Calculations on the gas-phase dissociation Mg(OH)(OEt)⁻ → Mg(OH) + OEt⁻ with ωB97M-V//ωB97X-D3(BJ) (remark: not checked against measurements) yield a dissociation energy at 0 K of 2.72 eV.

Calculations on RuAl2 (I4/mmm) (r2SCAN structure) with r2SCAN+SOC (remark: its Fermi surface is small, so slight doping could change this greatly; it has a gap, or nearly one, in some functional, so may be no metal) yield a product ρλ of resistivity and mean free path (constant mean free path, along a) of 479 ×10⁻¹⁶ Ω m², a product ρλ of resistivity and mean free path (constant mean free path, along c) of 341 ×10⁻¹⁶ Ω m² and a product ρλ of resistivity and mean free path (constant mean free path, from the conductivity's mean over directions) of 422 ×10⁻¹⁶ Ω m².

With optB88-vdW//rev-vdW-DF2, we obtain for MoP2 (Cmc21) (remark: not checked against measurements) an energy of formation (from solid Mo and black phosphorus) of -0.5 eV/atom.

With ωB97M-V//ωB97X-D3(BJ), we obtain for the gas-phase dissociation WCl5(OiPr)⁻ → WCl4(OiPr) + Cl⁻ (remark: not checked against measurements; far from the other functionals) a dissociation energy at 0 K of 2.46 eV.

Calculations on monoclinic (P21/c) HfO2 with Mg on 6.25% of the cation sites and compensating vacancies on 3.12% of the O sites (clamped to the polar phase's (111) plane at +2% biaxial strain, in its own lowest orientation, one quasi-random Hf30Mg2O62 cell) with r2SCAN+rVV10 yield a mean Bader charge of Mg of 1.77 e, a mean Bader charge of Hf of 2.71 e and a mean Bader charge of O of -1.37 e.

Calculations on an O atom (neighbours Zn at 2.00 Å (which has 4 O), In at 2.10 Å (5 O), In at 2.11 Å (6 O), Zn at 2.13 Å (4 O); 2.59 Å from the defect) at an O vacancy (charge 0; the missing O was bonded to 2 In and 2 Zn; nearest metals In at 1.4 Å, Zn at 2.2 Å, Zn at 2.6 Å, Zn at 2.6 Å and In at 2.7 Å) in amorphous 5:1:6 indium-gallium-zinc oxide with LAK ΔSCF on r2SCAN geometries (remark: not checked against measurements; a learned potential made the glass) yield a core-level O 1s binding-energy shift (relative to its element's mean in the defect-free film) of 0.28 eV.

With PBEsol, we obtain for Hf0.5Zr0.5O2 in the polar orthorhombic Pca2_1 structure doped with Si at 6.25% of cation sites and containing uncompensated O vacancies at 3.12% of O sites (0 GPa, Hf15Zr15Si2O62 quasirandom supercell, single configuration, single domain, 1-axis on the long axis, 3-axis on the polarization vector as defined from cubic fluorite) (remark: not checked against measurements; the polar phase is strongly distorted) an elastic constant C11 of 300 GPa, an elastic constant C22 of 360 GPa, an elastic constant C33 of 366 GPa, an elastic constant C23 of 125 GPa, an elastic constant C13 of 99 GPa and an elastic constant C12 of 122 GPa.

With rev-vdW-DF2, we obtain for the reaction of adsorbed N,N'-diisopropylacetamidinate with adsorbed CH3OH to give adsorbed N,N'-diisopropylacetamidine and adsorbed CH3O on Co(0001) (HiPr-amd: N,N'-diisopropylacetamidine, iPr-amd: N,N'-diisopropylacetamidinate) a O-H distance in the transition state (breaking bond) of 1.18 Å, a N-H distance in the transition state (forming bond) of 1.31 Å, a magnitude of the transition state's imaginary frequency (rigid slab) of 689 cm-1, a net Bader charge on the adsorbate in the transition state of -0.69 e and a zero-point correction to the forward barrier of -0.14 eV.

With RPBE//rev-vdW-DF2, we obtain for c-[C(CHC)CH(O)CHCHCHCH]* + O* → c-[C(CHC)CH(O)CHCCHCH]* + OH* on Ru(10-11) an activation barrier from the separately adsorbed reactants of 1.55 eV.

With HSE06, we obtain for O vacancy near the amorphous ZrO2/amorphous SiO2 interface (0.3 Å from interface 1 in a-ZrO2, coordinated by 1 Si and 1 Zr, E_F at the a-ZrO2 VBM, chemical potential referenced to O2 molecules) (remark: one site in one model; a lower structure may be missing; not checked against measurements) a formation energy (charge +2) of -1.19 eV.

With r2SCAN on r2SCAN+rVV10 geometries, we obtain for a Cl atom (bonded to Hf, and to Cu of the surface; one of 3 alike) of intact adsorbed HfCl4 on clean (111) surface of copper (surface coverage 1.14 nm⁻²) a Bader charge of Cl (ground state) of -0.61 e, a Bader charge of Cl (with the core hole, counting its charge) of -0.03 e and an adsorbate's gain of Bader electrons with the core hole (which overstates the charge transfer) of 0.57.

Calculations on the gas-phase reaction cyclo[C(CH3)CH2CH2CH2CH2CH] → cyclo[C(CH3)CHCH2CH2CH2CH] + H with a collision-limit estimate on PBE0-D3(BJ) with Lindemann falloff (remark: not checked against measurements) yield a log10 of an upper bound on the rate constant in s⁻¹ (300 °C, in 100 Pa of N2) of -13.1.